Computed values

DFT-r2SCAN gives Pb2HfS4 (Pbam) a Θ_D (elastic) of 183.2 K.

HSE06+D3(BJ) predicts that triclinic C4H20Cl6Ir2O6 (P-1, #2) (remark: doubtful) has an average electron effective mass of 3.70 m0.

DFT-PBEsol predicts that orthorhombic Ag2S3 (Fdd2, #43) has an enthalpy of formation of 0.03 eV atom⁻¹.

mBEEF predicts that orthorhombic Sr3Pd3Ga2Sn (Imm2, #44) has a calculated VBM–CBM gap of 0.00 eV.